Compound  System  Theory  Result
product complex for the gas-phase protonolysis reaction Rh(CH2CHCH2)3 + HBr → Rh(CH2CHCH2)2Br + CH3CHCH2  singlet state  ωB97X-D3(BJ)  distance between the Rh and C atoms whose bond is broken in the reaction 2.27 Å; Mayer bond order for the rhodium–carbon bond that undergoes cleavage in the reaction 0.89; distance between the H and Br atoms whose bond is broken in the reaction 2.77 Å; Mayer bond order for the hydrogen–bromine bond that undergoes cleavage in the reaction 0.00; Rh–Br distance (bond formed in the reaction) 2.53 Å; Mayer bond index of the Rh-Br bond that the reaction creates 0.74
gas-phase ligand exchange between Rh(CH2CHCH2)(CO)2 and Ga(CH3)3 to form Rh(CH3)(CO)2 and Ga(CH2CHCH2)(CH3)2  -  ωB97X-D3(BJ)  distance between the newly bonded Rh and C atoms in the first product 2.04 Å; BO_Mayer(Rh–C) of the new bond in product 1 0.86; q_Hirshfeld(Rh) in product 1 0.23 e; Ga–C internuclear separation for the new bond in the second-listed product 1.99 Å; Mayer bond index for the Ga-C bond formed in the second product 1.19; Hirshfeld charge on Ga in the second product 0.48 e
intermediate of the gas-phase ligand exchange Rh(EtCp)(CO)2 + AlCl3 → RhCl(CO)2 + Al(EtCp)Cl2  singlet state, after bond formation but before bond cleavage  ωB97X-D3(BJ)  distance between the Rh and C atoms whose bond is broken in the reaction 2.40 Å; Mayer bond order for the rhodium–carbon bond that undergoes cleavage in the reaction 0.70; distance between the Al and Cl atoms whose bond is broken in the reaction 2.22 Å; Mayer bond order for the aluminum–chlorine bond that undergoes cleavage in the reaction 0.72; Rh–Cl distance (bond formed in the reaction) 2.41 Å; Mayer bond index of the Rh-Cl bond that the reaction creates 0.48
ligand-exchange intermediate for Rh(CH2CHCH2)(CO)2(g) + GeH4(g) → RhH(CO)2(g) + GeH3CH2CHCH2(g)  singlet spin state, its reacting bonds limited to the old rhodium–carbon and the new rhodium–hydrogen  ωB97X-D3(BJ)  distance between the Rh and C atoms whose bond is broken in the reaction 2.16 Å; Mayer bond order for the rhodium–carbon bond that undergoes cleavage in the reaction 1.55; distance between the Ge and H atoms whose bond is broken in the reaction 2.45 Å; Mayer bond order for the germanium–hydrogen bond that undergoes cleavage in the reaction 0.08; Rh–H distance (bond formed in the reaction) 1.58 Å; Mayer bond index of the Rh-H bond that the reaction creates 0.80